Calculated properties

Within DFT (r2SCAN), an In atom (bonded to 6 O; 3.58 Å from the defect) at interstitial H (charge +1; as a hydroxyl; nearest metals Zn at 2.4 Å, In at 2.6 Å, Ga at 2.6 Å, In at 2.8 Å and In at 2.9 Å) in amorphous InGaZnO4 quenched at 270 K/ps (remark: such values missed their lab check, which had only other elements; a learned potential made the glass) is found to have a ¹¹⁵In nuclear quadrupole coupling constant (C_Q) of -93 MHz and an electric-field-gradient (EFG) asymmetry η of 0.26.